First-principles data

| formula | space group | case | theory | surface energy γ [J/m²] |
|---|---|---|---|---|
| Ti3Te4 | No. 12 | (110) surface plane, 7.1 Å thin film | LDA | 0.92 |